Calculated properties

G₀W₀@r2SCAN + r2SCAN+rVV10 relaxation energies gives a B atom occupying a W lattice site in 2H-WS₂ (remark: not converged with the cell's size; not checked against measurements) a (0/-) level relative to the valence band maximum of 0.49 eV and a (-/2-) level relative to the valence band maximum of 1.13 eV.
HSE06 predicts that Cr on Si's site in 4H-SiC in P63mc (in its lowest form at each charge) (remark: not checked against measurements) has a (0/-) level relative to the valence band maximum of 2.41 eV, a ∂(ε(0/-1) − E_VBM)/∂P of 14 meV/GPa and a shift per unit pressure of the (0/-1) trap depth measured from the conduction band edge, EC − ET of -11 meV/GPa. When SiC (4H, P63mc) is measured, the defect level below the conduction band is 0.74 eV (for Cr, acceptor, deep Cr3 level, DLTS).
HSE06 predicts that Y on Hf's site in monoclinic HfO2 in P21/c (remark: the host's gap may be too narrow; not checked against measurements) has a (+/-) level relative to the valence band maximum of 0.80 eV and a (+/-) level's depth below the conduction band minimum of 4.89 eV.
DD-RSH-CAM predicts that Zn at an interstitial site in Si (remark: a lower state may be missing; a less sure level; may be too deep; this method missed its lab check) has a (+/0) level relative to the valence band maximum of 0.70 eV and a (+/0) level's depth below the conduction band minimum of 0.39 eV.
HSE06 gives a Fe atom occupying an In lattice site in cubic In₂O₃ (ground-state structure at each charge state q) (remark: its two charges lie on unlike sites or axes; not checked against measurements) a (2+/+) level relative to the valence band maximum of 0.37 eV, a ∂(ε(+2/+1) − E_VBM)/∂P of 6 meV/GPa and a shift per unit pressure of the (+2/+1) trap depth measured from the conduction band edge, EC − ET of 31 meV/GPa.
HSE06 predicts that a vacancy of Hf beside a vacancy of S in free-standing monolayer 1T-HfS2 (remark: one charge is never the lowest in HSE06 (negative U); such values missed their lab check) has a (2+/+) level relative to the valence band maximum of 0.97 eV, a (2+/+) level's depth below the conduction band minimum of 1.21 eV, a (+2/+1) charge transition level relative to the vacuum level of -6.09 eV, a (+/0) level relative to the valence band maximum of 0.17 eV, a (+/0) level's depth below the conduction band minimum of 2.01 eV and a (+1/0) charge transition level relative to the vacuum level of -6.89 eV.
HSE06 predicts that Au adatom defect on a suspended 1T-ZrS₂ monolayer (remark: depends on the cell's size; such values missed their lab check) has a (0/-) level relative to the valence band maximum of 2.11 eV, a (0/-) level's depth below the conduction band minimum of -0.05 eV and a (0/-1) charge transition level relative to the vacuum level of -5.00 eV.
HSE06 predicts that O_i in amorphous InGaZnO₄ generated with a cooling rate of 3 K/ps (at a site where it rests at charge 0 as a peroxide ion, with O bonded to Ga at 1.98 Å, In at 2.39 Å, In at 2.48 Å, and O bonded to Zn at 2.09 Å, Zn at 2.12 Å, Ga at 2.13 Å) (remark: a learned potential made the glass; not checked against measurements, and a related check on crystals missed; one site in one model; includes a lasting rearrangement of the glass) has a (0/2-) level relative to the valence band maximum of 1.90 eV.
r2SCAN with HSE06 band edges predicts that Ir on Si's site in GeSi3 in P-4m2 (an ordered alloy, on the 1c site with 4 Si neighbours at a mean 2.36 Å) (remark: spin-orbit coupling matters here, and is left out; less sure for a partly filled d or f shell; this method missed its lab check) has a (+/0) level relative to the valence band maximum of 0.52 eV and a (+/0) level's depth below the conduction band minimum of 0.41 eV.
HSE06 gives Se_W in free-standing monolayer 2H-WSe₂ (remark: such values missed their lab check) a (+/0) level relative to the valence band maximum of 0.20 eV, a (+/0) level's depth below the conduction band minimum of 1.88 eV, a (+1/0) charge transition level relative to the vacuum level of -5.27 eV, a (0/-) level relative to the valence band maximum of 1.29 eV, a (0/-) level's depth below the conduction band minimum of 0.79 eV and a (0/-1) charge transition level relative to the vacuum level of -4.18 eV.
DD-RSH-CAM gives an Al atom occupying a Si lattice site in zinc-blende Ge₀.₅Si₀.₅ (remark: may be too deep; this method missed its lab check) a (0/-) level relative to the valence band maximum of 0.19 eV and a (0/-) level's depth below the conduction band minimum of 0.82 eV.
HSE06 on r2SCAN geometries gives a-SiOₓ with x = 1.5 and one extra Cu atom (mean of per-cell minimum-energy sites) (remark: not checked against measurements; the glass is a bond-switching model) a (+/0) level relative to the valence band maximum of 2.18 eV and a (0/-) level relative to the valence band maximum of 2.55 eV.
HSE06 predicts that Ta replacing one Mo atom in an isolated Janus MoSSe monolayer of 2H type (remark: such values missed their lab check) has a (+/0) level relative to the valence band maximum of -0.14 eV, a (+/0) level's depth below the conduction band minimum of 2.25 eV, a (+1/0) charge transition level relative to the vacuum level of -6.21 eV, a (0/-) level relative to the valence band maximum of 0.66 eV, a (0/-) level's depth below the conduction band minimum of 1.44 eV and a (0/-1) charge transition level relative to the vacuum level of -5.40 eV.
HSE06 predicts that a Sn atom occupying a S lattice site in 2H-MoS₂ in P6₃/mmc, hexagonal has a (0/-) level relative to the valence band maximum of 0.63 eV, a (0/-) level's depth below the conduction band minimum of 0.82 eV, a (-/2-) level relative to the valence band maximum of 1.03 eV and a (-/2-) level's depth below the conduction band minimum of 0.42 eV.
G₀W₀@r2SCAN + r2SCAN relaxation energies gives Au at an interstitial site in monoclinic ZrO₂ (remark: a lower state may be missing; spin-orbit coupling matters here, and is left out; less sure for a partly filled d or f shell; the carriers may be the host's own; an unsure finite-size correction; the host's gap may be too narrow; not converged with the cell's size; not checked against measurements) a (3+/+) level relative to the valence band maximum of 2.02 eV.
r2SCAN with HSE06 band edges predicts that interstitial Ag in zinc-blende AlAs in F-43m (remark: a lower state may be missing; less sure for a partly filled d or f shell) has a (+/0) level relative to the valence band maximum of 1.91 eV and a (+/0) level's depth below the conduction band minimum of 0.18 eV.
r2SCAN+rVV10 gives free-standing MoSi₂N₄ monolayer with an Cl adatom (remark: such values missed their lab check) a (+/0) level relative to the valence band maximum of -0.21 eV, a (+/0) level's depth below the conduction band minimum of 2.11 eV, a (+1/0) charge transition level relative to the vacuum level of -5.68 eV, a (0/-) level relative to the valence band maximum of 0.63 eV, a (0/-) level's depth below the conduction band minimum of 1.27 eV and a (0/-1) charge transition level relative to the vacuum level of -4.84 eV.
dielectric-dependent range-separated hybrid r2SCAN predicts that O substituting for Te beside an empty Te site in the other Te sublayer of an unsupported 2H-MoTe₂ monolayer (remark: such values missed their lab check) has a (2+/+) level relative to the valence band maximum of -0.07 eV, a (2+/+) level's depth below the conduction band minimum of 1.97 eV, a (+2/+1) charge transition level relative to the vacuum level of -5.47 eV, a (+/0) level relative to the valence band maximum of 0.12 eV, a (+/0) level's depth below the conduction band minimum of 1.78 eV and a (+1/0) charge transition level relative to the vacuum level of -5.28 eV.
DD-RSH-CAM predicts that a Ta atom occupying a Ga lattice site in GaAs (remark: spin-orbit coupling matters here, and is left out; less sure for a partly filled d or f shell; a charge may not be stable) has a (2+/+) level relative to the valence band maximum of 0.15 eV and a (2+/+) level's depth below the conduction band minimum of 1.42 eV.
r2SCAN with HSE06 band edges gives W at an interstitial site in ordered Hf₀.₅Zr₀.₅O₂ in Cmmm, orthorhombic (remark: a lower state may be missing; spin-orbit coupling matters here, and is left out; less sure for a partly filled d or f shell; the carriers may be the host's own; a charge may not be stable; the host's gap may be too narrow) a (2-/4-) level relative to the valence band maximum of 4.88 eV and a (2-/4-) level's depth below the conduction band minimum of 0.42 eV.
r²SCAN gives an extra Tl atom in amorphous SiO2 (mean over cells' lowest sites) (remark: not checked against measurements; a learned potential made the glass) a (+/0) level relative to the valence band maximum of 5.09 eV.
DD-RSH-CAM predicts that an Y atom occupying a Ta lattice site in B-Ta₂O₅ has a (0/-) level relative to the valence band maximum of 1.61 eV, a (0/-) level's depth below the conduction band minimum of 4.04 eV, a (-/2-) level relative to the valence band maximum of 2.08 eV and a (-/2-) level's depth below the conduction band minimum of 3.57 eV.
r²SCAN gives Ag on Ti's site in rutile TiO2 in P42/mnm (net spin 1 μB at charge 0 and 0 μB at charge -1, in a metastable form at charge 0) (remark: the spin is unsure; depends on the cell's size; this method missed its lab check) a (0/-) level relative to the valence band maximum of 0.35 eV and a (0/-) level's depth below the conduction band minimum of 1.87 eV.
G₀W₀@r2SCAN + r2SCAN relaxation energies gives interstitial Cl in ferroelectric LiTaO3 in R3c (remark: a lower state may be missing; a charge may not be stable; the host's gap is unsure; the guest may have taken a host atom's site; not converged with the cell's size; not checked against measurements) a (3+/2+) level relative to the valence band maximum of 2.07 eV and a (2+/+) level relative to the valence band maximum of 1.84 eV.
HISS predicts that an Au atom occupying a Si lattice site in α-quartz SiO₂ in P3₂21, trigonal (total magnetic moment 2 μB for q = +1 and 1 μB for q = 0) (remark: this method missed its lab check) has a (+/0) level relative to the valence band maximum of 1.17 eV and a (+/0) level's depth below the conduction band minimum of 7.80 eV.
G₀W₀@r2SCAN + r2SCAN relaxation energies gives substitutional Br in Ge (remark: an unsure finite-size correction; spin-orbit coupling matters here, and is left out; a charge may not be stable; not converged with the cell's size; not checked against measurements) a (2+/+) level relative to the valence band maximum of 0.14 eV.
G₀W₀@r2SCAN + r2SCAN relaxation energies predicts that a N atom occupying a F lattice site in rhombohedral YOF in R3̄m, rhombohedral (remark: the host's gap may be too narrow; not converged with the cell's size; not checked against measurements) has a (-/2-) level relative to the valence band maximum of 3.71 eV.
r2SCAN with HSE06 band edges gives a Sb atom occupying an Al lattice site in zinc-blende AlP in F4̄3m, cubic a (2+/+) level relative to the valence band maximum of 1.21 eV, a (2+/+) level's depth below the conduction band minimum of 1.07 eV, a (+/0) level relative to the valence band maximum of 1.73 eV and a (+/0) level's depth below the conduction band minimum of 0.55 eV.
HISS predicts that a Mn atom occupying a La lattice site in hexagonal La₂O₃ (overall spin moment 3 μB when the defect charge is +1, 4 μB when it is 0, metastable arrangement when it is 0) (remark: one charge is never the lowest (negative U); this method missed its lab check) has a (+/0) level relative to the valence band maximum of 1.83 eV and a (+/0) level's depth below the conduction band minimum of 4.06 eV.
r2SCAN with HSE06 band edges gives Cr at an interstitial site in normal spinel MgAl₂O₄ (remark: a lower state may be missing; less sure for a partly filled d or f shell; an unsure finite-size correction; the carriers may be the host's own; a charge may not be stable; the host's gap may be too narrow) a (4+/3+) level relative to the valence band maximum of 0.48 eV and a (4+/3+) level's depth below the conduction band minimum of 6.70 eV.
DD-r2SCAN predicts that a missing O atom complexed with a F atom occupying an O lattice site in theta-Al₂O₃ in C2/m, monoclinic (ground-state structure at each charge state q) (remark: not checked against measurements) has a (+/0) level relative to the valence band maximum of 7.05 eV, a ∂(ε(+1/0) − E_VBM)/∂P of 11 meV/GPa and a shift per unit pressure of the (+1/0) trap depth measured from the conduction band edge, EC − ET of 35 meV/GPa.
DD-r2SCAN predicts that a missing Ge atom in quartz-type GeO₂ (ground-state structure at each charge state q) (remark: not checked against measurements) has a (0/2-) level relative to the valence band maximum of 4.81 eV.